First-principles data

OH-terminated amorphous SiO2 (4.1 OH nm⁻²), C atom (in a molecule with no bond to the surface; bonded to H, 2 C and Co; one of 5 alike) of intact adsorbed CoCp(CO)2, adsorbed at an areal density of 0.69/nm²; r2SCAN ΔSCF on r2SCAN+rVV10 geometries (remark: its lab check passed, but had no case like this; one small patch, and a learned potential made the glass; the surface is metastable, as it has a lower form); C 1s core-electron binding energy (CEBE) from the adsorbate-free substrate's vacuum level on a scale anchored to one measured line 290.30 eV